DFT results

formula; symmetry; system; theory; formation enthalpy [eV]
ZnCdSc4O8; F-43m, No. 216; neutral O(i), 28-atom cell, from the pure elements; GGA-PBEsol; 1.28